| compound | system | method | result |
|---|---|---|---|
| first transition state (TS1) in the aqueous reaction of H2O with Si(OH)3-OSi(OSiH3)3 (SiO2 model cluster, Si-O bond cleavage) | 3 further explicit waters, in pure water, associative path; at this point: Si-O forms | B3LYP-D4/C-PCM | Si–O distance to the leaving group 1.686 angstrom; modulus of the imaginary frequency ω_i 107 1/cm; forming Si–O bond distance 2.287 angstrom; attack angle relative to the bond to the leaving group 176 ° |
| the third transition state in the aqueous cleavage of the Si-O bond of SiF3-OH by H3PO4 with H3O⁺ | 3 further explicit waters, etchant at 1 mol/L, its parts already together, associative path; at this point: Si-O breaks and H transfer | B3LYP-D4/C-PCM | Si–O distance to the leaving group 2.394 angstrom; modulus of the imaginary frequency ω_i 98 1/cm |
| intermediate in the aqueous cleavage of the Si-O bond of Si(OH)-O at a corner of the cube Si8O12, whose other corners bear H (a cluster model of SiO2) by HF | 3 further explicit waters, etchant at 1 mol/L, associative path; at this point: adduct | B3LYP-D4/C-PCM | Si–O distance to the leaving group 1.730 angstrom; new Si–F bond length 1.727 angstrom; new bond–leaving group bond angle 175 ° |
| INT2, acid hydrolysis of the Si–O bond of cluster Si(OH)F2–OSiH3 (models SiO2) with H3O⁺ in water | 6 further explicit waters, etchant at 1 mol/L, associative path; at this point: adduct | B3LYP-D4/C-PCM | Si–O distance to the leaving group 1.654 angstrom |
| TS2 (SiF3-OSiH3 + HF, Si–O cleavage, SiO2 cluster model, aq.) | 4 further explicit waters, etchant at 1 mol/L, associative path; at this point: Si-O forms | B3LYP-D4/C-PCM | Si–O distance to the leaving group 1.700 angstrom; modulus of the imaginary frequency ω_i 63 1/cm; forming Si–O bond distance 2.920 angstrom; attack angle relative to the bond to the leaving group 75 ° |
| first reaction intermediate formed when the HF2⁻ ion cleaves the Si-O bond of SiF3-OSi(OH)3 (a model cluster for SiO2) in aqueous solution | 4 further explicit waters, etchant at 1 mol/L, associative path; at this point: adduct | B3LYP-D4/C-PCM | Si–O distance to the leaving group 1.641 angstrom |
| the first transition state in the aqueous cleavage of the Si-O bond of Si(OH)2F-OSiH3 (a cluster model of SiO2) by water | 4 further explicit waters, in pure water, associative path; at this point: Si-O forms | B3LYP-D4/C-PCM | Si–O distance to the leaving group 1.637 angstrom; modulus of the imaginary frequency ω_i 85 1/cm; forming Si–O bond distance 2.187 angstrom; attack angle relative to the bond to the leaving group 82 ° |
| second transition state in the aqueous cleavage of the Si-O bond of Si(OH)-O at a corner of the cube Si8O12, whose other corners bear H (a cluster model of SiO2) by acid hydrolysis with H3O⁺ | 3 further explicit waters, etchant at 1 mol/L, associative path; at this point: 2 H transfers | B3LYP-D4/C-PCM | Si–O distance to the leaving group 1.839 angstrom; modulus of the imaginary frequency ω_i 480 1/cm |
| product-side complex in the gas-phase protolytic ligand exchange Si(OCH3)2(OH)2 + H2O → Si(OCH3)(OH)3 + CH3OH | multiplicity: singlet | ωB97X-D3(BJ) | Si-O bond length (bond that breaks during the reaction) 3.35 angstrom; silicon-oxygen bond order from Mayer analysis for the bond that the reaction breaks 0.03; H-O bond length (bond that breaks during the reaction) 3.70 angstrom; hydrogen-oxygen bond order from Mayer analysis for the bond that the reaction breaks 0.00; Si–O distance (bond formed in the reaction) 1.64 angstrom; Mayer bond order of the Si–O bond formed in the reaction 1.26 |
| first transition state in the aqueous cleavage of the Si-O bond of SiF3-OAl(OH)3⁻ (a cluster model of a silicate of Al) by HF with H3O⁺ | 3 further explicit waters, etchant at 1 mol/L, its parts already together, associative path; at this point: Si-F forms | B3LYP-D4/C-PCM | Si–O distance to the leaving group 1.568 angstrom; modulus of the imaginary frequency ω_i 175 1/cm; forming Si–F bond distance 2.268 angstrom; attack angle relative to the bond to the leaving group 86 ° |
| second intermediate in the aqueous cleavage of the Si-O bond of SiF3-OHf(OH)3 (a cluster model of a silicate of Hf) by water | 3 further explicit waters, in pure water, associative path; at this point: adduct | B3LYP-D4/C-PCM | Si–O distance to the leaving group 1.701 angstrom |
| product complex of the gas-phase ligand exchange Rh(hfac)(CO)2 + SiH2Cl2 → RhH(CO)2 + SiHCl2OC(CF3)(CHC(CF3)(O)) | singlet; hfac: hexafluoroacetylacetonate | ωB97X-D3(BJ) | Si–O distance (bond formed in the reaction) 1.64 angstrom; Mayer bond order of the Si–O bond formed in the reaction 1.12 |
| the first intermediate in the aqueous cleavage of the Si-O bond of Si(OH)2F-OSi(OH)3 (a cluster model of SiO2) by H3PO4 | no further explicit waters, etchant at 1 mol/L, associative path; at this point: adduct | B3LYP-D4/C-PCM | Si–O distance to the leaving group 1.645 angstrom |
| fourth transition state in the aqueous cleavage of the Si-O bond of SiF3-OSn(OH)3 (a cluster model of a silicate of Sn) by OH⁻ | 3 further explicit waters, etchant at 1 mol/L, associative path; at this point: H transfer | B3LYP-D4/C-PCM | Si–O distance to the leaving group 1.842 angstrom; modulus of the imaginary frequency ω_i 503 1/cm |
| ligand exchange between Si(OCH3)4 and SiH3N(CH3)2 to give Si(N(CH3)2)(OCH3)3 and SiH3OCH3 in the gas phase | - | ωB97X-D3(BJ) | length of the reacting Si–O bond in the first reactant 1.63 angstrom; Si–O Mayer bond order in the first reactant (reacting bond) 1.21; q_Hirshfeld(Si) in the first reactant 0.55 e; length of the reacting Si–N bond in the second reactant 1.72 angstrom; BO_Mayer(Si–N) of the reacting bond in reactant 2 1.11; q(Si) (Hirshfeld, second reactant) 0.34 e |
| Si(CH3)(OH)2-OSiH3 cluster (model of a low-k organosilicate) at the intermediate of aqueous Si-O bond cleavage by the HF2⁻ anion | no further explicit waters, etchant at 1 mol/L, associative path; at this point: adduct | B3LYP-D4/C-PCM | Si–O distance to the leaving group 1.685 angstrom; new Si–F bond length 1.780 angstrom; new bond–leaving group bond angle 90 ° |
| H3O⁺ acid-hydrolysis intermediate of Si(OSiH3)2(OH)-OH (SiO2 cluster) on the path to aqueous Si-O bond cleavage | 3 further explicit waters, etchant at 1 mol/L, associative path; at this point: adduct | B3LYP-D4/C-PCM | Si–O distance to the leaving group 1.948 angstrom |
| the second transition state in the aqueous cleavage of the Si-O bond of Si(OH)2-O in the ring Si(OH)2O(SiH2O) (a cluster model of strained SiO2) by H2PO4⁻ | 3 further explicit waters, etchant at 1 mol/L, associative path; at this point: Si-O breaks | B3LYP-D4/C-PCM | Si–O distance to the leaving group 2.111 angstrom; modulus of the imaginary frequency ω_i 143 1/cm |
| intermediate in the aqueous cleavage of the Si-O bond of Si(CH3)2(OH)-OSiH3 (a cluster model of a low-k organosilicate) by two HF | 3 further explicit waters, etchant at 1 mol/L, its parts already together, associative path; at this point: adduct | B3LYP-D4/C-PCM | Si–O distance to the leaving group 1.685 angstrom; new Si–F bond length 1.810 angstrom; new bond–leaving group bond angle 90 ° |
| first transition state in the aqueous cleavage of the Si-O bond of Si(OH)3-OAs(OH)2 (a cluster model of arsenic-doped oxide) by HF with H3PO4 | 3 further explicit waters, etchant at 1 mol/L, its parts already together, associative path; at this point: Si-F forms and H transfer | B3LYP-D4/C-PCM | Si–O distance to the leaving group 1.638 angstrom; modulus of the imaginary frequency ω_i 188 1/cm; forming Si–F bond distance 2.178 angstrom; attack angle relative to the bond to the leaving group 81 ° |
| second transition state in the aqueous cleavage of the Si-O bond of Si(OSiH3)2F-OSiH3 (a cluster model of SiO2) by acetic acid | 3 further explicit waters, etchant at 1 mol/L, associative path; at this point: Si-O breaks and H transfer | B3LYP-D4/C-PCM | Si–O distance to the leaving group 2.325 angstrom; modulus of the imaginary frequency ω_i 127 1/cm |
| intermediate in the aqueous cleavage of the Si-O bond of SiF-O at a corner of the cube Si8O12, whose other corners bear H (a cluster model of SiO2) by OH⁻ | 3 further explicit waters, etchant at 1 mol/L, associative path; at this point: adduct | B3LYP-D4/C-PCM | Si–O distance to the leaving group 1.728 angstrom |
| the first intermediate in the aqueous cleavage of the Si-O bond of Si(OH)F2-OSiH3 (a cluster model of SiO2) by HF | 2 further explicit waters, etchant at 1 mol/L, associative path; at this point: adduct | B3LYP-D4/C-PCM | Si–O distance to the leaving group 1.650 angstrom |
| second transition state in the aqueous cleavage of the Si-O bond of Si(OH)-O at a corner of the cube Si8O12, whose other corners bear H (a cluster model of SiO2) by HF with H3O⁺ | 3 further explicit waters, etchant at 1 mol/L, its parts already together, associative path; at this point: Si-O breaks and H transfer | B3LYP-D4/C-PCM | Si–O distance to the leaving group 1.889 angstrom; modulus of the imaginary frequency ω_i 596 1/cm |
| transition state of the gas-phase ligand exchange Rh(hfac)(CO)2 + SiH(CH3)3 → RhH(CO)2 + Si(CH3)3(OC(CF3)(CHC(CF3)(O))) | singlet path; hfac: hexafluoroacetylacetonate | ωB97X-D3(BJ) | forming Si–O bond length 2.12 angstrom; forming-bond Si-O Mayer BO 0.40 |
| second transition state in the aqueous cleavage of the Si-O bond of Si(OH)3-OGe(OH)3 (a cluster model of SiGe's oxide) by water (helped by NH3) | 3 further explicit waters, etchant at 1 mol/L, associative path; at this point: Si-O breaks | B3LYP-D4/C-PCM | Si–O distance to the leaving group 2.327 angstrom; modulus of the imaginary frequency ω_i 179 1/cm |
| the second transition state in the aqueous cleavage of the Si-O bond of Si(OH)3-OHf(OH)3 (a cluster model of a silicate of Hf) by water (helped by H3PO4) | 3 further explicit waters, etchant at 1 mol/L, associative path; at this point: Si-O breaks | B3LYP-D4/C-PCM | Si–O distance to the leaving group 2.309 angstrom; modulus of the imaginary frequency ω_i 152 1/cm |
| intermediate in the aqueous cleavage of the Si-O bond of Si(CH2CH2CF3)(OH)2-OSiH3 (a cluster model of a low-k film or a silane's monolayer) by acid hydrolysis with H3O⁺ | 3 further explicit waters, etchant at 1 mol/L, associative path; at this point: adduct | B3LYP-D4/C-PCM | Si–O distance to the leaving group 1.965 angstrom |
| gas-phase conversion of SiH(CH3)2(OCH3) to SiH(CH3)(OCH3)2 via protonolysis by CH3OH with release of CH4 | - | ωB97X-D3(BJ) | length of the new silicon–oxygen bond in the first reaction product 1.65 angstrom; Mayer bond order (MBO) of the newly formed Si–O bond in the first product 1.16; Si Hirshfeld charge (first product) 0.46 e; new H–C bond length in the second product 1.10 angstrom; MBO of the newly formed H–C bond in product 2 1.00 |
| second transition state in the aqueous cleavage of the Si-O bond of Si(NH2)(OH)2-OSiH3 (a cluster model of silicon oxynitride) by H2PO4⁻ | 3 further explicit waters, etchant at 1 mol/L, associative path; at this point: Si-O breaks and H transfer | B3LYP-D4/C-PCM | Si–O distance to the leaving group 2.213 angstrom; modulus of the imaginary frequency ω_i 116 1/cm |
| TS2 (aqueous Si–O cleavage by HF2⁻, Si(OH)2F-OSi(OH)3 cluster model of SiO2) | 6 further explicit waters, etchant at 1 mol/L, associative path; at this point: Si-O breaks and H transfer | B3LYP-D4/C-PCM | Si–O distance to the leaving group 1.923 angstrom; modulus of the imaginary frequency ω_i 534 1/cm |
| the intermediate in the aqueous cleavage of the Si-O bond of Si(CH3)2(OH)-OSi(OH)3 (a cluster model of a low-k organosilicate) by F⁻ | 3 further explicit waters, etchant at 1 mol/L, associative path; at this point: adduct | B3LYP-D4/C-PCM | Si–O distance to the leaving group 1.678 angstrom; new Si–F bond length 1.848 angstrom; new bond–leaving group bond angle 87 ° |